Simulation summary

According to r²SCAN, Hg₆BaK (P-6m2) has a λ at the reflectance dip of 550 nm and a reflectivity at the dip of 20 %.

According to r²SCAN, Rh₆Th₂B (Fm-3m) has a λ at the reflectance dip of 520 nm and a reflectivity at the dip of 40 %.

According to r²SCAN, Al₂RuCo (P4/mmm) has a λ at the reflectance dip of 670 nm and a reflectivity at the dip of 43 %.

According to r²SCAN, Yb₃Ge₈ (P-1) has a λ at the reflectance dip of 740 nm and a reflectivity at the dip of 48 %.

According to r²SCAN, MgZr2Ru5B2 (P4/mbm) has a λ at the reflectance dip of 550 nm and a reflectivity at the dip of 46 %.

According to r²SCAN, ZnPt₆Hf (P4/mmm) has a λ at the reflectance dip of 700 nm and a reflectivity at the dip of 52 %.

According to r2SCAN+rVV10, PtLa₆Se₂S₃ (C2/m) has a λ at the reflectance dip of 520 nm and a reflectivity at the dip of 12 %.

According to r²SCAN, IrSc₃C₄ (Immm) has a λ at the reflectance dip of 650 nm and a reflectivity at the dip of 37 %.

According to r²SCAN, GaZn₂Pt₉ (P4/mmm) has a λ at the reflectance dip of 660 nm and a reflectivity at the dip of 56 %.

At the r2SCAN+rVV10 level, IrLa₆S₅ (C2/m) shows a λ at the reflectance dip of 560 nm and a reflectivity at the dip of 14 %.

According to r²SCAN, TaPtSi (P-62m) has a λ at the reflectance dip of 550 nm and a reflectivity at the dip of 45 %.

At the r²SCAN level, Zn₃Cu₃Ni₂ (Pmmm) shows a λ at the reflectance dip of 720 nm and a reflectivity at the dip of 56 %.